According to PBEsol+D3(BJ), an isolated sheet of diantimony tritelluride in R-3m (2 layers) has an electron affinity of 4.12 eV.
At the DFT (LDA) level, MoNbS₂Se₂ in P3m1 shows a DOS within ~0.4 eV of EF of 0.387 states/eV per atom.
According to DFT-r2SCAN, an Ag atom occupying a Pd lattice site in NiAs-type palladium monotelluride (1 in 16) has a cell length a of 4.199 Å, a lattice constant c of 5.753 Å, a mean dopant–neighbour distance over the 8 closest atoms of 2.897 Å and a change in cell volume per atom of 1.005 %.
At the PET-OMAD-S (machine-learned potential) level, Bi₂ZnS₄ (bismuth zinc sulfide) in I-42d shows a cell volume per atom of 25.4 Å3/atom.